First-principles data

Calculations on the (10-1) surface plane of Sc2Se3 (scandium(III) selenide) (space group C2/c) (terminated by Sc2Se3 over Sc2Se3, from the bulk band edges) with r2SCAN meta-GGA yield an ionization potential (IP) of 5.49 eV.

Calculations on the (101) surface plane of Ge5Te4Se (space group C2/m) (terminated by Ge5Te4Se over Ge5Te4Se, from the bulk band edges) with HSE06 hybrid DFT yield an ionization potential (IP) of 4.16 eV.

With r2SCAN meta-GGA, we obtain for the (0001) surface plane of α-BBO (BBO) (terminated by Ba over B3O6, from the bulk band edges) an ionization potential (IP) of 5.60 eV.

With r2SCAN meta-GGA, we obtain for the (110) surface plane of Ti4Pb2O9F2 (space group C2/m) (terminated by Pb over O, from the bulk band edges) an ionization potential (IP) of 6.55 eV.